Simulation summary

B27-TiB
functional: optB86b-vdW
net magnetization: 0.0 μB/atom

B2 FeAl
functional: rev-vdW-DF2
net magnetization: 0.3 μB/atom